{"formula": "the aqueous cleavage of the Si-Si bond of SiH2(SiH3)-SiH3 (a cluster model of silicon) by OH⁻", "case": "1 further explicit water, etchant at 1 mol/L, associative path", "xc": "ωB97M-V/SMD//B3LYP-D4", "remark": "this method missed its lab check; the vibrations don't confirm a saddle; with so few waters the separated reactants lie too high, so the etchant seems too reactive", "electronic energy of the first transition state (Si-O bond formation) relative to the separated reactants [kJ/mol]": -17.2}
{"formula": "the aqueous cleavage of the Si-O bond of Si(OH)-O at a corner of the cube Si8O12, whose other corners bear H (a cluster model of SiO2) by HF", "case": "3 further explicit waters, etchant at 1 mol/L, associative path", "xc": "ωB97M-V/SMD//B3LYP-D4", "remark": "this method missed its lab check", "electronic energy of TS1 (Si–F bond formation and H transfer) relative to the separated reactants [kJ/mol]": -1.2, "electronic energy of INT (adduct) relative to infinitely separated reactants [kJ/mol]": -9.6, "TS2 electronic energy referenced to the free reactants (Si-O bond-breaking step involving 2 H transfers) [kJ/mol]": 5.1}
{"formula": "the aqueous cleavage of the Si-N bond of SiF3-NHSiH3 (a cluster model of silicon nitride) by HF2⁻", "case": "1 further explicit water, etchant at 1 mol/L, associative path", "xc": "ωB97M-V/SMD//B3LYP-D4", "remark": "this method missed its lab check; the vibrations don't confirm a saddle; with so few waters the separated reactants lie too high, so the etchant seems too reactive", "electronic energy of the first transition state (Si-F bond formation) relative to the separated reactants [kJ/mol]": -24.7}
{"formula": "Si nitride Si-N bond cleavage by OH⁻ (SiF3-N(SiH3)2 cluster, aqueous phase)", "case": "4 additional explicit H₂O, etchant at 1 mol L⁻¹, associative reaction path", "xc": "ωB97M-V/SMD//B3LYP-D4", "remark": "this method missed its lab check; no saddle was found, so a constrained structure stands in for it", "electronic energy of the first transition state (Si-O bond formation) relative to the separated reactants [kJ/mol]": -26.8}